At the vdW-DF3-opt2 level, Li₂Ba₂AsBi (P-6m2) shows a theoretical energy gap of 0.63 eV.
At the PBEsol level, ZnMnGe (P4/nmm) (remark: not the ground state) shows a mean atomic volume of 14.1 Å3/atom.
According to r2SCAN+rVV10, VMo5 (Cmmm) has an electronic DOS in a window of about ±0.2 eV centered on the Fermi energy of 0.497 states/eV per atom.
According to WC, BaSrIrO₄ (Cmmm) (remark: doubtful: it includes the strain energy of another functional's geometry) has a relative energy E_rel (reference: Cmcm ordering) of -6.170 meV/atom.
At the r2SCAN level, Fr₂NiF₆ (Fm-3m) ((001) biaxial strain, ε = +0.75%) shows a hole effective mass m_h* harmonically averaged over directions of 2.942 m_e.
According to HSE06, SrCaFeGeO₆ (I-4m2) has a theoretical energy gap of 0.00 eV.
According to PBEsol+SOC, Fe7Sn (I4/mmm) has an electronic DOS in a window of about ±0.2 eV centered on the Fermi energy of 0.779 states/eV per atom, a largest atomic spin magnetic moment of 2.497 μ_B and a maximum magnitude of the site-projected orbital moment of 0.068 μ_B.
At the DSH level, Sc₂GaAlN₄ (I-4) shows a theoretical minimum direct energy gap of 4.841 eV.